First-principles data

[GGA-PBE] CdZn2Se3 (10-10) (space group P63mc), 7.1-Å-thick slab: IP = 5.6 eV
[LDA] α-TeO2 (001), 9.3-Å-thick slab: IP = 5.6 eV
[HSE06@PBE] InGaSeTe (space group R3m), sheet, 2 layers (remark: doubtful): IP = 5.2 eV
[LDA] ScAlN2 (010) (space group Pna21), 3.4-Å-thick slab: IP = 4.5 eV
[HSE06@PBE] scheelite ZrGeO4 (001), 10.5-Å-thick slab: IP = 8.8 eV
[PBE+D3(BJ)] Hf2ZrSe6 (space group P-31m), sheet, 1 layer: IP = 5.5 eV
[GGA-PBEsol] Ag3PS4 (100) (space group Pmn21), 11.3-Å-thick slab: IP = 5.6 eV
[LDA] InSb3Te6 (space group Cm), two-dimensional structure, thickness of 2 layers (remark: doubtful): IP = 4.9 eV
[HSEsol] HgCdSe2 (11-20) (space group P3m1), 8.8-Å-thick slab: IP = 6.3 eV
[MS2] wurtzite GaP (space group P63mc), (10-10) surface, 13.3 Å film: IP = 5.4 eV; vs measured: GaP (F-43m): ionisation energy = 6 eV (approximate)
[GGA-PBEsol] InGaS2Te (010) (space group Imm2), 7.5-Å-thick slab: IP = 5.2 eV
[GGA-PBEsol] MgZn3O4 (space group P3m1), (11-20) surface, 4.9 Å film: IP = 5.8 eV